- Ta3NbC4 (C2/m), (010) facet, 7.9 Å thick film: r2SCAN average nearest-neighbor distance ⟨d_NN⟩ 2.140 Å, separation of the film's two opposite outermost atomic planes 6.317 Å, shortest interatomic contact 2.079 Å